1. Co2NiCu2 (Immm): EAM (force field) (remark: without LO-TO splitting) top zone-centre optical mode 292 cm-1
2. CdZn4S4Se (R3m), (11-20) surface, 7.9 Å film: PBE ⟨d_NN⟩ 2.340 angstrom, film thickness t from the outermost nuclear positions 7.089 angstrom, smallest interatomic separation 2.269 angstrom
3. Al3BN4, atomically thin sheet: TPSS EA 2.2 eV
4. orthorhombic SnGe2ZnO4 (Pmm2, orthorhombic): rVV10 average distance between Ge and its 4 nearest neighbours 2.138 angstrom
5. Ge2Sn6PO15 (Pmm2): PBE lattice constant a 6.412 angstrom, b lattice parameter 6.780 angstrom, unit cell dimension c 7.020 angstrom
6. Li3Sb (Fm-3m), neutral Li vacancy (next to 8 Li), 32-atom cell: PBE0 (remark: doubtful) total spin magnetic moment of the cell 0.247 μB, largest local spin magnetic moment μ_spin 0.017 μB
7. monoclinic CuFeCl4 (C2/m, monoclinic), atomically thin sheet, 2 layers: LDA work function Φ 6.2 eV
8. cubic Hf4C3N (Pm-3m, cubic), neutral Hf vacancy defect (next to 4 C and 2 N), 32-atom cell: LAK DOS within ~0.4 eV of E_F 0.155 states/eV per atom